We ran PBE0-D3(BJ)/SMD//B3LYP-D4 with no outer waters and a literature proton hydration energy on the aqueous half-reaction [Co(HO2)(H2O)5]²⁺ + e⁻ ⇌ [Co(HO2)(H2O)5]⁺ (ligand, in any protonation state: peroxide) (remark: the same calculation in ωB97M-V/SMD missed its lab check; the method's mean absolute error on like measurements is 0.38 V; a ligand is largely a radical, so the oxidation state is only formal) and found that its standard reduction potential vs. SHE is 0.92 V. When the aqueous half-reaction [Cu(C3H2O4)2(H2O)]²⁻ + e⁻ ⇌ [Cu(C3H2O4)2(H2O)]³⁻ (ligand, in any protonation state: malonate) is calculated with r2SCAN-D4/SMD//B3LYP-D4 with no outer waters and a literature proton hydration energy (remark: the same calculation in ωB97M-V/SMD missed its lab check; the method's mean absolute error on like measurements is 0.26 V), the standard reduction potential vs. SHE is -0.87 V.